Relaxed structures from a DFT study of Cr at the coincidence interface of Ir(111) with O-terminated α-quartz SiO2(0001)

They can include metastable forms and reference structures, such as a clean host or a free molecule. Learned potentials proposed many of the starting structures, and made any amorphous part.

A periodic cell (Ir78O48Si20), relaxed in r2SCAN with the first 25 atoms held:
146
Lattice="9.5154 2.3545 0 -6.7967 7.0634 0 0.8996 0.0481 23.8872" pbc="T T T"
Ir -0.681 1.996 0.01
Ir 1.991 2.03 0.013
Ir 4.711 2.02 0.024
Ir 7.373 2.006 0.012
Ir -2.09 4.313 0.049
Ir -0.788 6.667 0.036
Ir 4.712 6.738 0.035
Ir 0.621 4.396 0.058
Si 3.661 5.939 20.969
Si 1.976 1.242 21.064
Si 6.921 3.018 21.11
Si -1.114 5.531 21.125
O 3.867 4.544 21.793
O -5.101 6.904 21.824
O 6.925 4.425 21.892
O 2.847 6.952 21.947
O -1.066 4.178 21.991
O 1.692 2.418 22.22
O -1.355 6.789 22.16
O 6.952 1.861 22.285
Ir 4.201 4.455 23.779
Ir -5.232 6.776 23.821
Ir 6.935 4.45 23.862
Ir -2.529 6.747 23.866
Ir 2.864 6.812 23.873
Ir 3.327 1.256 2.138
Ir 4.675 3.615 2.115
Ir 7.413 3.607 2.121
Ir -4.822 5.969 2.141
Ir 0.617 5.973 2.131
Ir 1.98 8.32 2.119
Ir 0.617 1.234 2.193
Ir -0.744 3.589 2.202
Ir 1.993 3.608 2.185
Ir -2.116 5.932 2.207
Ir 6.031 5.942 2.174
Ir 3.319 5.959 2.158
Ir -0.752 8.309 2.226
Ir -2.124 2.81 4.368
Ir 0.605 2.808 4.405
Ir 3.316 2.802 4.373
Ir 6.033 2.805 4.39
Ir 8.754 2.814 4.369
Ir -3.481 5.175 4.391
Ir -0.762 5.159 4.386
Ir 1.96 5.165 4.389
Ir 4.668 5.156 4.39
Ir -4.847 7.513 4.375
Ir -2.117 7.519 4.408
Ir 0.6 7.517 4.378
Ir 3.313 7.51 4.403
Ir -0.78 2.032 6.637
Ir 1.948 2.027 6.624
Ir 4.665 2.039 6.611
Ir 7.38 2.034 6.617
Ir -2.135 4.372 6.614
Ir 0.584 4.384 6.614
Ir 3.307 4.378 6.618
Ir 6.015 4.386 6.585
Ir -6.212 6.738 6.593
Ir -3.485 6.736 6.624
Ir -0.769 6.748 6.604
Ir 1.943 6.729 6.624
Ir 4.669 6.736 6.616
Ir 0.576 1.261 8.796
Ir 4.639 3.579 8.81
Ir 7.378 3.616 8.847
Ir 3.267 5.939 8.838
Ir -4.866 5.963 8.779
Ir -2.141 5.963 8.843
Ir 0.567 5.95 8.837
Ir 6.024 5.965 8.82
Ir 1.907 8.308 8.806
Ir 3.286 1.24 8.892
Ir -0.79 3.586 8.87
Ir 1.919 3.585 8.888
Ir -0.791 8.286 8.863
Ir -3.539 5.206 10.947
Ir 4.65 5.16 10.937
Ir 3.291 7.504 10.919
Ir 1.869 0.479 10.968
Ir 3.327 2.818 11.031
Ir 6.039 2.847 10.962
Ir 8.709 2.818 10.96
Ir -0.813 5.172 10.97
Ir 1.938 5.162 10.999
Ir 0.516 2.821 11.074
Ir -2.21 2.858 11.11
Ir -2.123 7.538 11.06
Ir 0.581 7.518 11.051
O 9.941 2.394 12.577
O -4.11 5.267 12.809
O 2.057 5.171 12.921
O 0.351 2.621 13.041
O 3.54 2.91 12.979
O 0.762 7.482 13.016
O -2.046 7.652 13.018
O 6.897 5.417 13.087
Si 0.274 1.185 13.785
Si 4.593 1.998 13.823
Si 1.177 6.155 13.861
Si 5.995 6.528 13.867
O 5.978 2.809 14.104
O -0.115 5.351 14.408
O 4.702 5.883 14.609
O 1.57 0.945 14.689
O 8.49 3.205 14.666
O -2.685 5.048 14.936
O 2.13 6.559 15.097
O 4.021 1.694 15.302
Si 7.029 3.021 15.333
Si -1.218 5.221 15.576
Si 3.585 6.237 15.726
Si 2.528 1.474 15.855
O 6.935 1.751 16.331
O 6.737 4.329 16.259
O 1.965 2.852 16.462
O -1.014 3.907 16.496
O -1.147 6.518 16.515
O 4.022 7.56 16.515
O 3.459 4.998 16.741
O -4.222 7.44 17.016
Si -2.046 2.972 17.313
Si -0.465 7.713 17.346
Si 2.562 3.911 17.52
Si -5.277 6.366 17.581
O 9.618 2.343 17.95
O 6.343 6.165 18.129
O 1.259 4.571 18.217
O 0.78 7.158 18.232
O 5.184 1.202 18.34
O -1.181 2.203 18.425
O 3.521 3.215 18.612
O -4.606 5.857 18.941
Si 9.161 3.372 19.104
Si 1.255 5.906 19.127
Si 4.429 2.15 19.403
Si -3.558 4.735 19.405
O 2.802 6.014 19.604
O 0.955 1.577 19.861
O -2.231 5.449 19.976
O 8.206 2.679 20.202
O 5.59 2.898 20.23
O 0.315 5.771 20.422
O 3.476 1.356 20.457
O 5.198 6.322 20.599

A periodic cell (CrIr77O48Si20, net moment 1.4 μB), relaxed in r2SCAN with the first 25 atoms held:
146
Lattice="9.5154 2.3545 0 -6.7967 7.0634 0 0.8996 0.0481 23.8872" pbc="T T T"
Ir -0.681 1.996 0.01
Ir 1.991 2.03 0.013
Ir 4.711 2.02 0.024
Ir 7.373 2.006 0.012
Ir -2.09 4.313 0.049
Ir -0.788 6.667 0.036
Ir 4.712 6.738 0.035
Ir 0.621 4.396 0.058
Si 3.661 5.939 20.969
Si 1.976 1.242 21.064
Si 6.921 3.018 21.11
Si -1.114 5.531 21.125
O 3.867 4.544 21.793
O -5.101 6.904 21.824
O 6.925 4.425 21.892
O 2.847 6.952 21.947
O -1.066 4.178 21.991
O 1.692 2.418 22.22
O -1.355 6.789 22.16
O 6.952 1.861 22.285
Ir 4.201 4.455 23.779
Ir -5.232 6.776 23.821
Ir 6.935 4.45 23.862
Ir -2.529 6.747 23.866
Ir 2.864 6.812 23.873
Ir 3.339 1.254 2.141
Ir 4.691 3.611 2.121
Ir 7.424 3.608 2.12
Ir -4.816 5.972 2.14
Ir 0.627 5.969 2.128
Ir 1.992 8.318 2.122
Ir 0.629 1.232 2.195
Ir -0.733 3.589 2.204
Ir 2.007 3.608 2.186
Ir -2.109 5.931 2.215
Ir 6.042 5.941 2.176
Ir 3.329 5.959 2.155
Ir -0.737 8.304 2.231
Ir -2.1 2.806 4.37
Ir 0.629 2.807 4.401
Ir 3.342 2.803 4.378
Ir 6.058 2.805 4.394
Ir 8.78 2.809 4.373
Ir -3.461 5.17 4.399
Ir -0.738 5.157 4.383
Ir 1.986 5.162 4.395
Ir 4.694 5.153 4.39
Ir -4.822 7.513 4.382
Ir -2.089 7.515 4.42
Ir 0.629 7.514 4.385
Ir 3.342 7.505 4.403
Ir -0.739 2.021 6.628
Ir 1.987 2.016 6.616
Ir 4.701 2.029 6.62
Ir 7.415 2.029 6.627
Ir -2.091 4.367 6.632
Ir 0.627 4.381 6.616
Ir 3.349 4.378 6.621
Ir 6.053 4.383 6.601
Ir -6.178 6.726 6.604
Ir -3.447 6.728 6.634
Ir -0.733 6.748 6.605
Ir 1.98 6.722 6.621
Ir 4.708 6.734 6.608
Ir 0.62 1.25 8.789
Ir -0.753 3.59 8.831
Ir 4.671 3.575 8.84
Ir 7.426 3.582 8.827
Ir 0.639 5.932 8.844
Ir 6.09 5.94 8.839
Ir -4.829 5.953 8.777
Ir 3.329 1.235 8.888
Ir 1.967 3.602 8.888
Ir 3.327 5.895 8.894
Ir -2.107 5.952 8.852
Ir 1.983 8.244 8.853
Ir -0.741 8.265 8.873
Ir 8.778 2.753 10.946
Ir 1.911 0.519 10.978
Ir 3.337 2.829 11.016
Ir 6.088 2.795 10.958
Ir 0.562 2.879 10.981
Ir 4.779 5.114 10.978
Ir -3.499 5.247 10.966
Ir -0.765 5.192 10.957
Ir 0.648 7.495 11.044
Ir 3.377 7.484 10.966
Cr 2.017 5.143 11.117
Ir -2.082 7.517 11.057
Ir -2.079 2.873 11.252
O 0.362 0.267 12.678
O 4.846 7.6 12.708
O -0.585 2.716 12.805
O 5.962 5.232 12.797
O 1.914 5.152 12.901
O 3.331 2.811 12.968
O 0.704 7.496 13.02
O -2.121 7.591 13.023
Si -0.184 1.401 13.732
Si 1.007 6.123 13.827
Si 5.483 6.509 13.756
Si 4.312 1.877 13.852
O 5.611 2.741 14.29
O -0.337 5.319 14.251
O 8.145 3.148 14.618
O -2.871 4.882 14.598
O 1.036 1.831 14.666
O 4.375 5.898 14.725
O 3.575 1.435 15.223
O 1.831 6.462 15.177
Si 6.759 2.884 15.412
Si -1.467 5.116 15.381
Si 2.073 1.271 15.763
Si 3.201 5.907 15.824
O -5.016 6.787 16.117
O -1.235 3.777 16.264
O -0.021 8.616 16.322
O 6.538 4.155 16.399
O 2.999 4.41 16.383
O -1.433 6.371 16.406
O 3.59 6.88 17.04
O 1.87 2.136 17.104
Si 7.422 5.199 17.276
Si -0.647 7.485 17.295
Si 4.001 8.373 17.455
Si 2.432 3.551 17.633
O 0.605 6.856 18.114
O 2.751 9.16 18.087
O -1.051 2.102 18.241
O 6.41 6.052 18.194
O -1.729 8.108 18.329
O 1.218 4.335 18.353
O -4.348 5.956 18.569
O 3.641 3.257 18.653
Si 9.195 3.308 19.083
Si 1.221 5.758 19.129
Si -3.525 4.782 19.317
Si 4.447 2.084 19.404
O 2.753 5.956 19.614
O 0.985 1.539 19.828
O -2.217 5.466 19.96
O 8.223 2.739 20.225
O 5.642 2.809 20.186
O 3.482 1.347 20.479
O 0.325 5.752 20.457
O 5.121 6.47 20.499

A periodic cell (CrIr77O48Si20, net moment 1.4 μB), relaxed in r2SCAN with the first 25 atoms held:
146
Lattice="9.5154 2.3545 0 -6.7967 7.0634 0 0.8996 0.0481 23.8872" pbc="T T T"
Ir -0.681 1.996 0.01
Ir 1.991 2.03 0.013
Ir 4.711 2.02 0.024
Ir 7.373 2.006 0.012
Ir -2.09 4.313 0.049
Ir -0.788 6.667 0.036
Ir 4.712 6.738 0.035
Ir 0.621 4.396 0.058
Si 3.661 5.939 20.969
Si 1.976 1.242 21.064
Si 6.921 3.018 21.11
Si -1.114 5.531 21.125
O 3.867 4.544 21.793
O -5.101 6.904 21.824
O 6.925 4.425 21.892
O 2.847 6.952 21.947
O -1.066 4.178 21.991
O 1.692 2.418 22.22
O -1.355 6.789 22.16
O 6.952 1.861 22.285
Ir 4.201 4.455 23.779
Ir -5.232 6.776 23.821
Ir 6.935 4.45 23.862
Ir -2.529 6.747 23.866
Ir 2.864 6.812 23.873
Ir 3.337 1.254 2.139
Ir 4.689 3.612 2.121
Ir 7.423 3.609 2.12
Ir -4.816 5.968 2.138
Ir 0.626 5.97 2.127
Ir 1.991 8.318 2.12
Ir 0.627 1.233 2.195
Ir -0.738 3.588 2.206
Ir 2.005 3.607 2.185
Ir -2.105 5.929 2.215
Ir 6.042 5.944 2.178
Ir 3.327 5.958 2.156
Ir -0.737 8.305 2.231
Ir -2.109 2.805 4.376
Ir 0.628 2.805 4.4
Ir 3.339 2.803 4.383
Ir 6.056 2.804 4.393
Ir 8.779 2.808 4.373
Ir -3.459 5.177 4.4
Ir -0.737 5.154 4.391
Ir 1.984 5.161 4.389
Ir 4.691 5.154 4.389
Ir -4.824 7.509 4.375
Ir -2.094 7.517 4.412
Ir 0.625 7.515 4.387
Ir 3.339 7.505 4.406
Ir -0.74 2.023 6.629
Ir 1.984 2.024 6.622
Ir 4.696 2.027 6.619
Ir 7.413 2.031 6.624
Ir -2.097 4.367 6.635
Ir 0.617 4.385 6.605
Ir 3.346 4.376 6.619
Ir 6.056 4.384 6.594
Ir -6.177 6.729 6.607
Ir -3.45 6.722 6.622
Ir -0.731 6.747 6.612
Ir 1.977 6.723 6.622
Ir 4.699 6.727 6.619
Ir 0.627 1.257 8.79
Ir -0.766 3.584 8.828
Ir 4.672 3.561 8.841
Ir 7.423 3.582 8.828
Ir 0.626 5.934 8.846
Ir 6.085 5.94 8.845
Ir -4.825 5.955 8.777
Ir 1.975 8.257 8.849
Ir 3.324 1.249 8.888
Ir 1.981 3.579 8.889
Ir 3.342 5.887 8.882
Ir -2.107 5.957 8.856
Ir -0.759 8.275 8.868
Ir 8.786 2.764 10.941
Ir 1.904 0.526 10.969
Ir 0.551 2.848 10.979
Ir 6.084 2.781 10.951
Ir 2.017 5.138 11.017
Ir 4.751 5.115 10.978
Ir -0.773 5.178 10.966
Ir -3.492 5.26 10.975
Ir -2.105 7.548 11.045
Ir 3.381 7.487 10.965
Cr 3.321 2.816 11.133
Ir 0.616 7.52 11.054
Ir -2.125 2.864 11.236
O 0.364 0.26 12.678
O 4.86 7.607 12.712
O -0.584 2.709 12.8
O 5.951 5.229 12.797
O 3.394 2.81 12.925
O 1.975 5.149 12.959
O 0.706 7.49 13.026
O -2.116 7.584 13.016
Si -0.175 1.4 13.729
Si 4.332 1.873 13.85
Si 1.022 6.122 13.835
Si 5.489 6.512 13.759
O -0.323 5.311 14.247
O 5.632 2.732 14.292
O 8.162 3.15 14.629
O -2.857 4.876 14.596
O 1.054 1.831 14.653
O 4.38 5.912 14.734
O 3.584 1.439 15.216
O 1.829 6.471 15.194
Si 6.773 2.887 15.418
Si -1.453 5.116 15.378
Si 2.083 1.273 15.757
Si 3.205 5.917 15.831
O -5.006 6.79 16.118
O 6.787 1.563 16.337
O -1.223 3.783 16.271
O 6.545 4.165 16.396
O 3.006 4.418 16.387
O -1.42 6.379 16.394
O 3.593 6.889 17.048
O 1.875 2.141 17.096
Si 7.424 5.208 17.278
Si -0.641 7.487 17.296
Si 4.003 8.383 17.456
Si 2.436 3.554 17.632
O 0.607 6.855 18.117
O 2.752 9.173 18.08
O 6.407 6.064 18.187
O -1.058 2.112 18.253
O -1.729 8.103 18.329
O 1.22 4.333 18.353
O -4.351 5.966 18.576
O 3.643 3.255 18.651
Si 9.194 3.314 19.085
Si 1.222 5.755 19.13
Si -3.527 4.787 19.317
Si 4.448 2.081 19.404
O 2.753 5.955 19.615
O 0.985 1.542 19.828
O -2.217 5.467 19.961
O 8.225 2.739 20.227
O 5.644 2.807 20.184
O 3.482 1.347 20.479
O 0.326 5.75 20.459
O 5.121 6.47 20.498

A periodic cell (CrIr77O48Si20, net moment 2.4 μB), relaxed in r2SCAN with the first 25 atoms held:
146
Lattice="9.5154 2.3545 0 -6.7967 7.0634 0 0.8996 0.0481 23.8872" pbc="T T T"
Ir -0.681 1.996 0.01
Ir 1.991 2.03 0.013
Ir 4.711 2.02 0.024
Ir 7.373 2.006 0.012
Ir -2.09 4.313 0.049
Ir -0.788 6.667 0.036
Ir 4.712 6.738 0.035
Ir 0.621 4.396 0.058
Si 3.661 5.939 20.969
Si 1.976 1.242 21.064
Si 6.921 3.018 21.11
Si -1.114 5.531 21.125
O 3.867 4.544 21.793
O -5.101 6.904 21.824
O 6.925 4.425 21.892
O 2.847 6.952 21.947
O -1.066 4.178 21.991
O 1.692 2.418 22.22
O -1.355 6.789 22.16
O 6.952 1.861 22.285
Ir 4.201 4.455 23.779
Ir -5.232 6.776 23.821
Ir 6.935 4.45 23.862
Ir -2.529 6.747 23.866
Ir 2.864 6.812 23.873
Ir 3.337 1.255 2.14
Ir 4.687 3.609 2.121
Ir 7.424 3.61 2.121
Ir -4.816 5.97 2.139
Ir 0.629 5.968 2.129
Ir 1.991 8.319 2.121
Ir 0.627 1.234 2.195
Ir -0.734 3.595 2.207
Ir 1.999 3.606 2.191
Ir -2.107 5.931 2.213
Ir 6.04 5.94 2.175
Ir 3.327 5.958 2.155
Ir -0.736 8.306 2.232
Ir -2.105 2.805 4.368
Ir 0.622 2.802 4.41
Ir 3.341 2.802 4.378
Ir 6.056 2.804 4.401
Ir 8.776 2.806 4.372
Ir -3.459 5.172 4.393
Ir -0.741 5.164 4.391
Ir 1.989 5.159 4.399
Ir 4.695 5.153 4.389
Ir -4.823 7.508 4.377
Ir -2.096 7.521 4.413
Ir 0.625 7.518 4.385
Ir 3.341 7.505 4.406
Ir -0.737 2.027 6.616
Ir 1.986 2.024 6.625
Ir 4.699 2.027 6.628
Ir 7.409 2.033 6.637
Ir -2.099 4.365 6.631
Ir 0.62 4.381 6.615
Ir 3.339 4.383 6.61
Ir 6.052 4.378 6.607
Ir -6.18 6.732 6.604
Ir -3.447 6.728 6.629
Ir -0.73 6.734 6.601
Ir 1.972 6.729 6.618
Ir 4.699 6.729 6.619
Ir 0.61 1.249 8.784
Ir -0.766 3.589 8.827
Ir 4.699 3.569 8.843
Ir 0.625 5.946 8.841
Ir 6.088 5.928 8.834
Ir -4.826 5.955 8.772
Ir 3.341 1.243 8.886
Ir 1.966 3.585 8.881
Ir 7.405 3.576 8.865
Ir 3.342 5.905 8.875
Ir -2.105 5.96 8.854
Ir -0.75 8.303 8.896
Ir 1.958 8.272 8.851
Ir 8.795 2.748 10.94
Ir 1.926 0.501 10.975
Ir 0.556 2.849 10.984
Ir 3.334 2.811 11.014
Ir 2.007 5.148 11.016
Ir 4.77 5.14 10.964
Ir -3.491 5.223 10.968
Ir -0.77 5.197 10.961
Ir -2.11 7.531 11.047
Ir 0.626 7.511 11.039
Ir 3.373 7.507 10.963
Cr 6.092 2.786 11.114
Ir -2.085 2.842 11.243
O 0.365 0.258 12.684
O 4.88 7.568 12.715
O -0.591 2.71 12.806
O 5.958 5.17 12.783
O 3.364 2.825 12.966
O 1.975 5.155 12.957
O 0.691 7.489 13.019
O -2.136 7.587 13.018
Si -0.174 1.396 13.732
Si 1.025 6.13 13.835
Si 5.504 6.462 13.75
Si 4.314 1.868 13.858
O 5.646 2.713 14.251
O -0.309 5.311 14.266
O 8.162 3.139 14.628
O -2.838 4.825 14.584
O 1.05 1.833 14.658
O 4.395 5.866 14.729
O 3.585 1.452 15.238
O 1.852 6.485 15.181
Si 6.768 2.872 15.405
Si -1.448 5.095 15.383
Si 2.076 1.276 15.766
Si 3.214 5.904 15.82
O -5.009 6.79 16.116
O -1.215 3.763 16.277
O -0.033 8.608 16.318
O 6.537 4.15 16.382
O 2.987 4.411 16.384
O -1.438 6.357 16.402
O 3.617 6.873 17.035
O 1.863 2.138 17.106
Si 7.424 5.184 17.273
Si -0.655 7.474 17.293
Si 4.015 8.367 17.452
Si 2.428 3.552 17.637
O 0.601 6.849 18.109
O 2.762 9.14 18.094
O -1.058 2.073 18.235
O 6.415 6.037 18.195
O -1.734 8.101 18.326
O 1.215 4.331 18.363
O 3.642 3.255 18.649
O -4.33 5.952 18.56
Si 9.198 3.292 19.085
Si 1.22 5.758 19.131
Si -3.519 4.773 19.314
Si 4.448 2.081 19.402
O 2.752 5.958 19.613
O 0.985 1.534 19.826
O -2.211 5.458 19.956
O 8.226 2.731 20.231
O 5.646 2.806 20.179
O 3.482 1.348 20.479
O 0.326 5.759 20.461
O 5.121 6.469 20.494

A periodic cell (CrIr78O48Si20, net moment 3.1 μB), relaxed in r2SCAN with the first 25 atoms held:
147
Lattice="9.5154 2.3545 0 -6.7967 7.0634 0 0.8996 0.0481 23.8872" pbc="T T T"
Ir -0.681 1.996 0.01
Ir 1.991 2.03 0.013
Ir 4.711 2.02 0.024
Ir 7.373 2.006 0.012
Ir -2.09 4.313 0.049
Ir -0.788 6.667 0.036
Ir 4.712 6.738 0.035
Ir 0.621 4.396 0.058
Si 3.661 5.939 20.969
Si 1.976 1.242 21.064
Si 6.921 3.018 21.11
Si -1.114 5.531 21.125
O 3.867 4.544 21.793
O -5.101 6.904 21.824
O 6.925 4.425 21.892
O 2.847 6.952 21.947
O -1.066 4.178 21.991
O 1.692 2.418 22.22
O -1.355 6.789 22.16
O 6.952 1.861 22.285
Ir 4.201 4.455 23.779
Ir -5.232 6.776 23.821
Ir 6.935 4.45 23.862
Ir -2.529 6.747 23.866
Ir 2.864 6.812 23.873
Ir 3.336 1.257 2.137
Ir 4.688 3.61 2.121
Ir 7.427 3.613 2.114
Ir -4.811 5.969 2.136
Ir 0.627 5.973 2.123
Ir 1.988 8.323 2.114
Ir 0.63 1.235 2.191
Ir -0.731 3.591 2.198
Ir 2.006 3.611 2.182
Ir -2.106 5.935 2.209
Ir 6.044 5.943 2.173
Ir 3.331 5.962 2.157
Ir -0.738 8.307 2.227
Ir -2.102 2.809 4.361
Ir 0.629 2.81 4.398
Ir 3.341 2.81 4.371
Ir 6.06 2.81 4.384
Ir 8.779 2.813 4.368
Ir -3.458 5.176 4.39
Ir -0.737 5.159 4.377
Ir 1.987 5.169 4.381
Ir 4.691 5.159 4.384
Ir -4.822 7.514 4.371
Ir -2.091 7.525 4.406
Ir 0.628 7.517 4.373
Ir 3.337 7.514 4.396
Ir -0.736 2.032 6.619
Ir 1.979 2.037 6.617
Ir 4.694 2.033 6.615
Ir 7.418 2.035 6.606
Ir -2.098 4.38 6.601
Ir 0.626 4.387 6.607
Ir 3.335 4.383 6.628
Ir 6.052 4.387 6.583
Ir -6.18 6.738 6.595
Ir -3.452 6.743 6.614
Ir 1.977 6.733 6.61
Ir 4.696 6.736 6.609
Ir -0.724 6.751 6.597
Ir 0.611 1.249 8.813
Ir 3.35 1.257 8.827
Ir -0.754 3.592 8.829
Ir 4.697 3.597 8.799
Ir 7.436 3.602 8.81
Ir 0.625 5.95 8.823
Ir -4.827 5.967 8.757
Ir -2.099 5.969 8.826
Ir 6.062 5.97 8.771
Ir -0.727 8.289 8.844
Ir 1.955 3.579 8.883
Ir 3.343 5.924 8.869
Ir 1.983 8.279 8.85
Ir 1.982 0.502 10.922
Ir 6.075 2.815 10.923
Ir -0.772 5.168 10.942
Ir -3.48 5.257 10.945
Ir 3.395 2.831 11.03
Ir 8.781 2.8 10.956
Ir -2.148 2.873 10.997
Ir 1.986 5.173 11.005
Ir 4.762 5.168 10.977
Ir -2.079 7.539 11.045
Ir 0.622 7.512 11.018
Ir 3.395 7.533 10.977
Ir 0.553 2.824 11.1
O 4.875 7.648 12.734
O 6.053 5.275 12.779
O 9.133 2.475 12.872
O 0.635 7.445 13.004
O 3.57 2.942 13.142
O 1.916 5.09 13.063
O -2.088 7.615 13.051
O -0.228 2.792 13.241
Cr 1.695 3.213 13.427
Si 5.574 6.54 13.728
Si -0.215 1.295 13.918
Si 4.554 1.883 13.924
Si 1.048 6.209 13.91
O 5.891 2.708 14.333
O 1.385 1.422 14.425
O -2.76 4.94 14.535
O -0.161 5.325 14.52
O 4.519 5.942 14.788
O 2.002 6.674 15.128
O 8.362 3.316 15.174
O 3.809 1.481 15.328
Si -1.449 5.114 15.463
Si 6.849 2.902 15.622
Si 2.303 1.151 15.769
Si 3.293 5.998 15.824
O -4.779 6.719 16.242
O -1.305 3.753 16.323
O 2.942 4.485 16.3
O -1.475 6.36 16.499
O -0.003 8.594 16.45
O 6.422 4.138 16.582
O 1.828 2.197 16.895
O 3.635 6.9 17.106
Si 7.349 5.221 17.37
Si -0.638 7.439 17.381
Si 2.441 3.554 17.541
Si 4.024 8.393 17.538
O 2.75 9.254 18.004
O 0.645 6.785 18.115
O 6.34 6.134 18.22
O 1.25 4.277 18.348
O -1.114 2.161 18.352
O -1.692 8.041 18.439
O 3.673 3.18 18.5
O -4.434 6.007 18.747
Si 9.176 3.327 19.096
Si 1.245 5.694 19.141
Si 4.459 2.097 19.408
Si -3.549 4.82 19.394
O 2.78 5.914 19.602
O 0.989 1.531 19.816
O -2.212 5.494 19.962
O 8.22 2.694 20.218
O 5.639 2.872 20.163
O 3.477 1.403 20.483
O 0.335 5.706 20.454
O 5.14 6.465 20.569

A slab (CrIr77O48Si20, net moment 1.4 μB), relaxed in r2SCAN with the first 25 atoms held:
146
Lattice="9.5154 2.3545 0 -6.7967 7.0634 0 0 0 35.48" pbc="T T F"
Si 3.661 5.939 15.06
Si 1.976 1.242 15.155
Si 6.921 3.018 15.202
Si -1.114 5.531 15.216
O 3.867 4.544 15.885
O -5.101 6.904 15.916
O 6.925 4.425 15.984
O 2.847 6.952 16.038
O -1.066 4.178 16.082
O 1.692 2.418 16.311
O -1.355 6.789 16.251
O 6.952 1.861 16.377
Ir 4.201 4.455 17.87
Ir -5.232 6.776 17.913
Ir 0.219 2.044 17.989
Ir 2.89 2.078 17.992
Ir 5.61 2.068 18.002
Ir 8.272 2.054 17.991
Ir -3.903 4.432 18.013
Ir -1.19 4.361 18.028
Ir 1.52 4.444 18.036
Ir 6.935 4.45 17.953
Ir -2.529 6.747 17.958
Ir 0.112 6.715 18.015
Ir 2.864 6.812 17.964
O -1.037 1.623 6.5
O 3.727 2.908 6.502
O -4.242 4.868 6.529
O 0.68 6.351 6.508
O -1.395 2.825 7.51
O -4.862 6.012 7.468
O 0.124 7.465 7.528
O 3.146 3.93 7.604
Si -0.583 1.522 8.051
Si 4.144 2.724 8.056
Si -3.886 4.88 8.109
Si 0.96 6.188 8.093
O 0.946 1.604 8.487
O 5.611 3.058 8.576
O -2.451 5.324 8.645
O 2.392 6.424 8.744
O 3.53 1.545 8.967
O 0.17 5.119 9.002
O 8.188 2.909 9.096
O 4.986 6.154 9.125
Si 2.061 1.339 9.617
Si 6.706 2.781 9.726
Si -1.28 5.02 9.708
Si 3.524 6.042 9.822
O -4.83 6.914 10.247
O -1.457 3.532 10.307
O -0.256 8.362 10.319
O 3.295 4.564 10.437
O 1.862 2.391 10.828
O 6.529 3.853 10.931
O -1.368 6.075 10.929
O 3.449 7.105 11.033
Si -2.211 2.787 11.529
Si -5.529 6.184 11.522
Si -0.684 7.404 11.542
Si 2.508 3.676 11.555
O -6.775 7.063 12.05
O 1.281 4.497 12.22
O -3.247 3.762 12.279
O 0.669 7.036 12.351
O -1.776 8.102 12.49
O -1.099 2.327 12.595
O 3.568 3.216 12.678
O -4.462 6.012 12.728
Si -0.342 1.056 13.213
Si 1.255 5.792 13.2
Si -3.583 4.847 13.437
Si 4.418 2.13 13.512
O 2.785 5.935 13.696
O 1.009 1.568 13.916
O -2.245 5.496 14.062
O 8.233 2.718 14.318
O 5.637 2.867 14.254
O 0.323 5.649 14.501
O 3.489 1.396 14.612
O 5.12 6.503 14.638
Ir -1.187 1.297 20.096
Ir 4.238 1.303 20.115
Ir 5.589 3.656 20.105
Ir -3.913 6.012 20.117
Ir 1.525 6.013 20.109
Ir 4.231 6.007 20.133
Ir 2.892 8.369 20.094
Ir 1.53 1.277 20.179
Ir -2.568 3.628 20.154
Ir 0.166 3.638 20.186
Ir 2.904 3.652 20.168
Ir -1.208 5.98 20.189
Ir 0.159 8.351 20.215
Ir 0.167 0.497 22.348
Ir 4.239 2.85 22.35
Ir -1.203 2.845 22.353
Ir 1.529 2.848 22.384
Ir 6.961 2.843 22.384
Ir -2.559 5.212 22.375
Ir 0.161 5.197 22.36
Ir 2.89 5.21 22.367
Ir 5.598 5.196 22.375
Ir -3.917 7.55 22.362
Ir -1.189 7.562 22.394
Ir 1.525 7.556 22.358
Ir 4.239 7.551 22.383
Ir 0.165 2.063 24.599
Ir 2.885 2.063 24.606
Ir 5.615 2.059 24.618
Ir 8.309 2.061 24.61
Ir -3.917 4.417 24.604
Ir -1.196 4.416 24.603
Ir 1.524 4.418 24.599
Ir 4.243 4.415 24.603
Ir 6.963 4.409 24.6
Ir -5.276 6.771 24.596
Ir -2.551 6.777 24.604
Ir 0.164 6.786 24.608
Ir 2.875 6.776 24.597
Ir -1.201 1.255 26.799
Ir 1.511 1.277 26.802
Ir 4.269 1.286 26.798
Ir -2.56 3.622 26.798
Ir 0.169 3.646 26.795
Ir 2.891 3.624 26.805
Ir 5.619 3.615 26.804
Ir -3.903 5.992 26.806
Ir -1.184 6.016 26.804
Ir 1.506 6.011 26.791
Ir 4.228 5.997 26.815
Ir 2.855 8.338 26.798
Cr 0.165 8.343 26.86
Ir 0.159 0.49 28.967
Ir 4.254 2.846 28.967
Ir 6.964 2.821 28.961
Ir -1.192 2.851 28.959
Ir 1.524 2.854 28.968
Ir -2.555 5.2 28.965
Ir 0.164 5.208 28.966
Ir 2.882 5.198 28.964
Ir 5.602 5.212 28.966
Ir -3.918 7.557 28.962
Ir -1.168 7.575 28.959
Ir 1.497 7.571 28.957
Ir 4.25 7.56 28.969
